| crystal | case | functional | remark | diffusion activation energy [eV] |
|---|---|---|---|---|
| added boron atom in amorphous WSi$_{2}$ | in one cell, at the highest saddle of the easiest endless path, with nearby atoms Si 2.07, Si 2.10, Si 2.11, Si 2.16, W 2.18 Å away, without zero-point energy | RPBE on rescaled r²SCAN geometries | not checked against measurements; a site's energy may be too low, if the glass itself settled; for H in metallic glasses such barriers are mostly above the measured ones; a learned potential made the glass | 1.68 |